Simulation summary

r²SCAN gives a (10-11)-oriented surface of Ba₄Eu₄O₁₅PtZn₃ (space group P6₃mc) (remark: may be polar) a surface energy per unit area of 1.04 J/m².
r²SCAN gives the (201) surface of HfMnSi (space group Pnma) a surface energy per unit area of 2.37 J/m².
r²SCAN predicts that a (101)-oriented surface of NbO₄Rb₃ (space group Pnma) has a surface energy per unit area of 0.31 J/m².
r²SCAN+rVV10 gives a (11-20)-oriented surface of BeTe₄Zn₃ (space group R3m) a surface energy per unit area of 0.43 J/m².
r²SCAN+rVV10 gives a (0001)-oriented surface of B₆CP₆Si (space group R3m) (remark: may be polar) a surface energy per unit area of 2.74 J/m².
r²SCAN predicts that a (221)-oriented surface of Co₃IrSi₈ (space group Pm-3m) (spin polarisation off) has a surface energy per unit area of 1.68 J/m².
r²SCAN+rVV10 gives a (111)-oriented surface of AgCl₆Cs₂Nd (space group Fm-3m) (remark: may be polar) a surface energy per unit area of 0.49 J/m².
r²SCAN gives the (112) surface of TiAs2 (space group I4/mcm) a surface energy per unit area of 0.98 J/m².
r²SCAN predicts that a (0001)-oriented surface of B₅HfNbSnTi (space group P-6m2) has a surface energy per unit area of 0.24 J/m².
r²SCAN+U gives a (10-10)-oriented surface of 2H delafossite copper aluminum dioxide a surface energy per unit area of 1.15 J/m².
r²SCAN+U+rVV10 predicts that a (001)-oriented surface of BaCu₃O₄ (space group Cmmm) has a surface energy per unit area of 0.73 J/m².
r²SCAN+rVV10 predicts that a (010)-oriented surface of BaBiInS₅Sr (space group Cmc2₁) has a surface energy per unit area of 0.61 J/m².
r²SCAN predicts that a (110)-oriented surface of Mg₈Ni₅O₁₆ (space group Pmmm) has a surface energy per unit area of 1.14 J/m².
r²SCAN predicts that the (100) surface of Ta2FeOsAl2 (space group P21/m) has a surface energy per unit area of 2.64 J/m².
r²SCAN predicts that a (100)-oriented surface of rock-salt chromium(III) nitride has a surface energy per unit area of 1.77 J/m².
r²SCAN+rVV10 gives a (512)-oriented surface of B₂₀Er₃Ho₃Ta₄ (space group Cmmm) a surface energy per unit area of 2.74 J/m².
r²SCAN+rVV10 gives a (0001)-oriented surface of 2H-vanadium(IV) sulfide a surface energy per unit area of 0.18 J/m².
r²SCAN gives the (11-22) surface of Li2InTe2 (space group P-3m1) a surface energy per unit area of 0.20 J/m².
r²SCAN predicts that a (20-1)-oriented surface of Fe₅Nb₄Ni₂Si (space group C2/m) has a surface energy per unit area of 2.64 J/m².
r²SCAN gives a (10-12)-oriented surface of MgNSc₂ (space group P6₃/mmc) a surface energy per unit area of 1.27 J/m².
r²SCAN+rVV10 gives a (11-20)-oriented surface of Ge₃₀MoNaSe₂₄Te₈ (space group R3m) a surface energy per unit area of 0.43 J/m².
r²SCAN gives a (01-13)-oriented surface of As₂BaSr₂ (space group P-3m1) a surface energy per unit area of 0.58 J/m².
GGA-PBEsol gives the (121) surface of LaRhO3 (space group Pnma) a surface energy per unit area of 1.44 J/m².
r²SCAN+rVV10 gives a (100)-oriented surface of As₂Cd₂Se₂Sr₃ (space group Pnnm) a surface energy per unit area of 0.57 J/m².
r²SCAN gives a (11-20)-oriented surface of AsCuSSi (space group P3m1) a surface energy per unit area of 0.61 J/m².
r²SCAN+rVV10 predicts that a (011)-oriented surface of CaGaGeO₆Y (space group Pm) has a surface energy per unit area of 1.75 J/m².
r²SCAN+rVV10 predicts that a (201)-oriented surface of monoclinic barium bismuth oxide (space group C2/m) has a surface energy per unit area of 0.79 J/m².
GGA-PBEsol gives a (110)-oriented surface of PdRaSi (space group P2₁3) a surface energy per unit area of 0.84 J/m².
r²SCAN predicts that a (001)-oriented surface of CaNi₅Pt₄₂ (space group C2/m) has a surface energy per unit area of 1.25 J/m².
r²SCAN gives the (110) surface of Sc2NbN3 (space group I4/mmm) a surface energy per unit area of 1.39 J/m².
GGA-PBEsol predicts that a (111)-oriented surface of CaGe₃Pd (space group Pm-3n) has a surface energy per unit area of 0.79 J/m².
r²SCAN gives a (121)-oriented surface of ordered Sn₀.₁Ge₀.₄Si₀.₅ (space group I-4) (remark: may be polar) a surface energy per unit area of 1.30 J/m².